DFT results

RaSr4O5 (C2/m) by PET-MAD-S 1.6 (machine-learned potential) => isotropic shear modulus μ (Hill approximation) 47.31 GPa, Young's modulus (Voigt–Reuss–Hill average) 119.1 GPa, Poisson's ratio νH in the Hill approximation 0.259, isotropic aggregate VP 4.964 km s⁻¹, aggregate shear-wave velocity VS 2.832 km s⁻¹, elastic-constant Debye temperature TD 354.4 K
CsNa2NbO4 (I-42m) by PET-MAD-S 1.6 (machine-learned potential) => isotropic shear modulus μ (Hill approximation) 17.62 GPa, Young's modulus (Voigt–Reuss–Hill average) 46.50 GPa, elastic tensor component C11 82.61 GPa, elastic tensor component C12 33.81 GPa, elastic tensor component C13 25.55 GPa, elastic tensor component C33 59.24 GPa
tetragonal LaCu2Ga2 (P4/nmm) by MACE-MPA-0 (machine-learned potential) => isotropic shear modulus μ (Hill approximation) 29.36 GPa, Young's modulus (Voigt–Reuss–Hill average) 77.47 GPa, elastic tensor component C11 118.1 GPa, elastic tensor component C12 31.19 GPa, elastic tensor component C13 62.05 GPa, elastic tensor component C33 96.95 GPa
hexagonal La2Cu2PbSn (P-6m2) by PET-OMAD-S (machine-learned potential) => isotropic shear modulus μ (Hill approximation) 31.68 GPa, Young's modulus (Voigt–Reuss–Hill average) 82.00 GPa, elastic tensor component C11 127.6 GPa, elastic tensor component C12 61.10 GPa, elastic tensor component C13 46.47 GPa, elastic tensor component C33 70.16 GPa